Computed values

Within DFT (PBEsol), the (11-20) surface of SrCa3Cu4 (P3m1) (8.3 Å film) (remark: doubtful) is found to have an average DOS within approximately ±0.2 eV of the Fermi level of 0.653 states/eV per atom. A thin (112̄0)-oriented layer of intermetallic SrIrNiZn (about 8 Å thick, with ruthenium in place of the outermost iridium) was studied in HSE06 hybrid DFT, where its average DOS within approximately ±0.2 eV of the Fermi level equals 0.348 states/eV per atom, its spin polarization near E_F equals -9.88 % and its highest spin magnetic moment among all atomic sites equals 1.219 μ_B. Within HISS, a (112̄0) slab of Sn₃Ge₄C (P3m1, No. 156) (d_slab = 6.1 Å) (remark: doubtful) is found to have an average DOS within approximately ±0.2 eV of the Fermi level of 0.175 states/eV per atom. Within HSE06 hybrid DFT, a (110) slab of Ti₂MoSb (titanium molybdenum antimonide) (P4/mmm, No. 123) (d_slab = 9.6 Å) is found to have an average DOS within approximately ±0.2 eV of the Fermi level of 0.528 states/eV per atom. Within r2SCAN meta-GGA, a (110) slab of intermetallic Ti₃FeIr₂ (P4/mmm, No. 123) (d_slab = 8.2 Å) (remark: doubtful) is found to have an average DOS within approximately ±0.2 eV of the Fermi level of 0.651 states/eV per atom, a spin polarization near E_F of -22.39 % and a highest spin magnetic moment among all atomic sites of 2.590 μ_B. Within DFT-LDA, a (110) slab of intermetallic YSc₄ (I4/m, No. 87) (d_slab = 5.2 Å) is found to have an average DOS within approximately ±0.2 eV of the Fermi level of 2.685 states/eV per atom. A (112̄0) slab of HfTi₂C₂ (hafnium titanium carbide) (R3̄m, No. 166) (d_slab = 9.4 Å) was studied in r2SCAN meta-GGA, where its average DOS within approximately ±0.2 eV of the Fermi level equals 0.661 states/eV per atom. A (001) slab of intermetallic Au₅Ag₂In₃ (C2/c, No. 15) (d_slab = 10.3 Å) was studied in r2SCAN meta-GGA, where its average DOS within approximately ±0.2 eV of the Fermi level equals 0.290 states/eV per atom. A (110) slab of pyrite-type rhodium(IV) oxide (d_slab = 3.4 Å) was studied in DFT (PBEsol), where its average DOS within approximately ±0.2 eV of the Fermi level equals 0.384 states/eV per atom. Within HISS, a (110) slab of intermetallic Y₂ScZn (P4mm, No. 99) (d_slab = 12.1 Å) is found to have an average DOS within approximately ±0.2 eV of the Fermi level of 0.909 states/eV per atom. Within r2SCAN meta-GGA, intermetallic ZrTa₂Fe₃ (P4/mmm, No. 123) is found to have an average DOS within approximately ±0.2 eV of the Fermi level of 0.631 states/eV per atom, a spin polarization near E_F of 41.53 % and a highest spin magnetic moment among all atomic sites of 1.443 μ_B. An isolated sheet of VSe₂ (vanadium(IV) selenide) (R3m, No. 160) (layer count 2) was studied in DFT-LDA, where its average DOS within approximately ±0.2 eV of the Fermi level equals 0.541 states/eV per atom, its spin polarization near E_F equals -14.38 % and its highest spin magnetic moment among all atomic sites equals 0.762 μ_B. A (110) slab of intermetallic ScHfZn₂ (Fm3̄m, No. 225) (d_slab = 9.3 Å) was studied in r²SCAN+SOC, where its average DOS within approximately ±0.2 eV of the Fermi level equals 0.894 states/eV per atom. Ni8Sb (I4/mmm) was studied in r²SCAN+rVV10, where its average DOS within approximately ±0.2 eV of the Fermi level equals 1.054 states/eV per atom, its spin polarization near E_F equals -62.89 % and its highest spin magnetic moment among all atomic sites equals 0.625 μ_B. An isolated sheet of Bi2Te3-type indium sesquitelluride (1L) was studied in optB88-vdW, where its average DOS within approximately ±0.2 eV of the Fermi level equals 0.497 states/eV per atom. Within HSE06 hybrid DFT, the (010) surface of YPtAg (Cmcm) (9.5 Å film) is found to have an average DOS within approximately ±0.2 eV of the Fermi level of 0.386 states/eV per atom. intermetallic Y₂CuAl₃ (Cm, No. 8) was studied in DFT (PBEsol), where its average DOS within approximately ±0.2 eV of the Fermi level equals 0.675 states/eV per atom, its G_H equals 53.72 GPa, its Young's modulus (Voigt–Reuss–Hill average) equals 132.4 GPa, its VRH Poisson's ratio equals 0.233, its polycrystalline longitudinal sound velocity equals 5.851 km s⁻¹ and its polycrystalline shear wave velocity equals 3.453 km s⁻¹. A thin (100)-oriented layer of intermetallic PdAg₄Sn (slab thickness of about 9 Å, indexed in the ordered cell, Ag atoms nearest the surface replaced with Cu) was studied in r2SCAN meta-GGA, where its average DOS within approximately ±0.2 eV of the Fermi level equals 0.396 states/eV per atom. A (010) slab of Ti₄Fe₂As₃ (titanium iron arsenide) (Amm2, No. 38) (d_slab = 22.1 Å) was studied in DFT (PBEsol), where its average DOS within approximately ±0.2 eV of the Fermi level equals 0.827 states/eV per atom, its spin polarization near E_F equals -20.39 % and its highest spin magnetic moment among all atomic sites equals 2.342 μ_B. A (112̄0) slab of intermetallic FeIr₂Pd (R3m, No. 160) (d_slab = 6.7 Å) was studied in DFT (PBEsol), where its average DOS within approximately ±0.2 eV of the Fermi level equals 1.208 states/eV per atom, its spin polarization near E_F equals 12.51 % and its highest spin magnetic moment among all atomic sites equals 2.891 μ_B. Within r²SCAN+SOC, a (112̄0) slab of Mo₂CSi (P6̄m2, No. 187) (d_slab = 7.4 Å) is found to have an average DOS within approximately ±0.2 eV of the Fermi level of 0.536 states/eV per atom. The (001) surface of InAl8 (I4/mmm) (4.0 Å film) was studied in r²SCAN+SOC (remark: doubtful), where its average DOS within approximately ±0.2 eV of the Fermi level equals 0.467 states/eV per atom. Within r2SCAN meta-GGA, a (100) film of LaPdAuGe2 (about 9 Å thick (on the ordered crystal's own axes)) is found to have an average DOS within approximately ±0.2 eV of the Fermi level of 0.513 states/eV per atom. Within r2SCAN meta-GGA, a thin (110)-oriented layer of Cu₈Sb (copper antimonide) (about 11 Å thick, with silver in place of the outermost copper) is found to have an average DOS within approximately ±0.2 eV of the Fermi level of 0.338 states/eV per atom.